First-principles data

Compound  System  Functional  Remark  log₁₀ of the reaction probability per gas-surface collision at 300 °C, without blocking by the layer
BH$_{3}$(ads) → BH$_{2}$(ads) + H(ads) on Mo(110) at a N(CH$_{3}$)$_{2}$ precoverage of 2.7 nm⁻²  slab cell with a surface area of 1.12 nm²  harmonic transition-state theory on r²SCAN+rVV10//rev-vdW-DF2  the same calculation in rev-vdW-DF2 missed its lab check on clean surfaces' barriers; any barrier to entering the layer is left out  0.0
HCHO(ads) → HCO(ads) + H(ads) on Ru(0001) at a C$_{2}$H$_{5}$ precoverage of 5.9 nm⁻²  slab cell with a surface area of 1.02 nm²  harmonic transition-state theory on optB88-vdW//rev-vdW-DF2  the same calculation in rev-vdW-DF2 missed its lab check on clean surfaces' barriers; any barrier to entering the layer is left out  0.0